First-principles data

the gas-phase protolysis Rh(MeCp)(chd) + CH3OH → Rh(CH3O)(chd) + MeCpH, MeCpH: 1-methylcyclopentadiene, chd: 1,3-cyclohexadiene / ωB97X-D3(BJ) / bond length r(Rh–C) (reactant 1, reacting bond) 2.20 angstrom / Mayer bond order of the reacting Rh-C bond in the first reactant 1.85 / Hirshfeld stockholder charge of the first reactant's rhodium atom 0.33 e / length of the reacting H–O bond in the second reactant 0.96 angstrom / MBO of the reacting H–O bond in reactant 2 0.98
product complex of the gas-phase protolysis Rh(MeCp)(chd) + CH3SH → Rh(CH3S)(chd) + MeCpH, singlet; MeCpH: 1-methylcyclopentadiene, chd: 1,3-cyclohexadiene / ωB97X-D3(BJ) / r(Rh–C) of the scissile bond 2.14 angstrom / MBO(Rh–C) for the bond broken during the reaction 2.07 / r(H–S) of the scissile bond 2.55 angstrom / MBO(H–S) for the bond broken during the reaction 0.00 / distance between the Rh and S atoms that become bonded in the reaction 2.39 angstrom / Mayer bond order (MBO) of the Rh–S bond created during the reaction 0.82